DFT results

| Formula | Symmetry | Case | Theory | Remark | Result |
|---|---|---|---|---|---|
| Hg2Zn3Se5 | Cm | Fe substituting for Zn (site 1 of 3), 1 in 9 | r2SCAN | - | ΔE_sub 1.2 eV |
| MnY2Se4 | I4_1/amd, tetragonal | - | PBEsol | - | maximum local spin moment 4.262 μ_B |
| Mg2Sc3MnS8 | R-3m | neutral Mg-on-Sc antisite, 28-atom cell | HSE06 | - | total magnetization of the cell 7 μ_B; maximum local spin moment 3.916 μ_B |
| YLi2O6I | R-3, rhombohedral | - | r2SCAN+D3(BJ) | - | calculated largest energy gap near the Fermi level 3.766 eV; calculated E_LUMO − E_HOMO 3.766 eV |
| Nb2TiSi2 | P4/mbm, tetragonal | Al_Si, 1 in 12 | rev-vdW-DF2 | doubtful: it includes the strain energy of another functional's geometry | ΔE_sub 0.9 eV |
| AlCr2 | P-3m1, trigonal | (10-10) surface, 7.0 Å film | r2SCAN | - | film thickness (nucleus to nucleus) 5.296 Å |
| AlGaB2As4 | Amm2, orthorhombic | Zn_Ga, 1 in 4 | r2SCAN | - | unit cell dimension a 3.618 Å; unit cell dimension b 7.283 Å; c 10.90 Å; mean dopant-site bond length (CN = 4) 2.396 Å; relative change in volume per atom -0.529 % |
| IrLaH6 | R-3m, rhombohedral | Ce_La, 1 in 4 | r2SCAN | - | calculated largest energy gap near the Fermi level 1.372 eV; calculated E_LUMO − E_HOMO 1.026 eV |
| AlLa2Si | P2_1/m, monoclinic | (1 1 0) surface, 10.0 Å film | AM05 | doubtful: it includes the strain energy of another functional's geometry | surface energy γ 1.2 J/m^2 |
| In2ZnMg5 | C2/m, monoclinic | Cd_In, 1 in 8 | r2SCAN+SOC | doubtful: it includes the strain energy of another functional's geometry | ΔE_sub 0.1 eV |
| PdRuGeSi | Pmn2_1, orthorhombic | - | PBEsol | without LO-TO splitting | top zone-centre optical mode 411 cm-1 |
| MnLi2F5 | C2/c, monoclinic | neutral Va_F (next to 3 Li and 1 Mn), 32-atom cell | r2SCAN | - | total magnetization of the cell 1 μ_B; maximum local spin moment 4.219 μ_B |
| ZrHf3S5Se3 | P3m1, trigonal | Lu_Hf (site 2 of 3), 1 in 9 | r2SCAN+D3(BJ) | - | unit cell dimension a 3.699 Å; c 23.62 Å; mean dopant-site bond length (CN = 6) 2.642 Å; relative change in volume per atom -0.613 % |
| Sn2CuPdLa | P4/nmm, tetragonal | (1 0 0) surface, 4.5 Å film | r2SCAN | - | mean density of states in a window of roughly ±0.2 eV centred on E_F 0.706 states/eV per atom |
| GaInAgLa | F-43m, cubic | (1 1 0) surface, 12.6 Å film | r2SCAN+rVV10 | - | calculated VBM–CBM gap 0.0 eV |
| Nb3CN2 | P2_1, monoclinic | As_N (site 1 of 2), 1 in 8 | r2SCAN+SOC | - | mean density of states in a window of roughly ±0.4 eV centred on E_F 0.360 states/eV per atom |